Q: What does DFT (r2SCAN) give for YRh2Ga (space group R-3m, No. 166)?
A: The bulk modulus K is 154 GPa.

Task: estimate the r2SCAN+U result for Sr3FeGe2O9 (space group P-3m1).
Answer: bulk modulus K 152 GPa

Task: estimate the DFT (r2SCAN) result for MoCoNi2 (space group Cmcm, No. 63).
Answer: bulk modulus K 231 GPa

Task: estimate the DFT (r2SCAN) result for Cu3Si (space group Pm-3m).
Answer: bulk modulus K 164 GPa

Task: estimate the DFT (r2SCAN) result for TiNiPtZn (space group I-4m2, No. 119).
Answer: bulk modulus K 194 GPa

Q: What does r2SCAN+rVV10 give for SrPbTe2 (space group P4/mmm, No. 123)?
A: The bulk modulus K is 41 GPa.

Task: estimate the DFT (r2SCAN) result for AgCNH2S2 (space group I-42d).
Answer: bulk modulus K 34 GPa

Q: What does DFT (r2SCAN) give for Nb4InGaC2 (space group P-6m2, No. 187)?
A: The bulk modulus K is 178 GPa.